Compound; Space group; Method; Result
GaCdON; Pca2_1, no. 29; r2SCAN+rVV10; formation enthalpy -0.97 eV/atom
ZrTl2O3; Pnma, no. 62; hybrid DFT (HSE06); calculated minimum direct energy gap 2.64 eV